Computed values

Co2ZnGe (Cmmm)
functional: HISS
volume per atom: 11 A^3/atom